DFT results

junction between Pb0.5Sr0.5TiO3 and La0.5Y0.5Al0.75Sc0.25O3 on SrTiO3(001) / a dielectric-dependent hybrid + spin-orbit coupling / Ev(first layer) - Ev(second layer) 1.276 eV / computed band gap of the first layer 2.535 eV / computed band gap of the second layer 6.891 eV